Computed values

formula & space group & theory & bulk modulus [GPa] \\
\hline
La5PSb4 & I4/mmm & PET-OMat-S (machine-learned potential) & 53 \\